Calculated properties

Compound  Space group  Functional  Remark  E_f [eV/atom]
TaSbS5  Pm  AM05  doubtful: it includes the strain energy of another functional's geometry  -0.32
Cr6C5  C2/m  r2SCAN  -  0.11